First-principles data

Compound  Space group  Case  expt.  Functional  Remark  Result
monoclinic Ti2SiTe6  C2/m  -1% biaxial strain in the (001) plane  -  PBE+D3(BJ)  -  density of states within about 0.2 eV of the Fermi energy 0.461 states/eV per atom; mean in-plane stress σ_∥ (positive = tensile) -1.051 GPa
Sb2SeTe2  -  sheet  -  HSEsol  -  calculated band gap E_g 0.9 eV
tetragonal strontium titanium tin oxide Sr3Ti2SnO9  P4/mmm  -  -  PBE  -  electron effective mass m* 0.61 m₀
δ-WN  P-6m2  -  -  r²SCAN  -  lowest Γ-point phonon frequency excluding acoustic modes (imaginary reported as negative) 475.2 cm^-1
tetragonal intermetallic FePd3Co3Al  P-4m2  -  -  PET-OMat-S (machine-learned potential)  without LO-TO splitting  highest-frequency Γ mode without LO–TO splitting 305 cm^-1
trigonal Mn2AsCl  P3m1  -  -  r2SCAN+rVV10  not the ground state  calculated band gap E_g 0.0 eV
monoclinic intermetallic HgBi2  P21/c  on the lattice of RhBi2  -  r2SCAN+rVV10  -  density of states within about 0.4 eV of the Fermi energy 0.449 states/eV per atom
breithauptite (NiSb)  P63/mmc  -2% uniaxial strain along [0001]  unstrained NiSb (breithauptite, P63/mmc): a = 3.946, c = 5.148 Å; unstrained NiSb (hexagonal, P63/mmc): density 8.23 g/cm³  r²SCAN  -  a 3.949 angstrom; unit-cell edge length c 5.027 angstrom; mass density 8.828 g/cc; avg. NN distance r_NN 2.558 angstrom; minimum first-shell coordination distance d_min of Sb 2.603 angstrom; maximum first-shell bond length around antimony 2.603 angstrom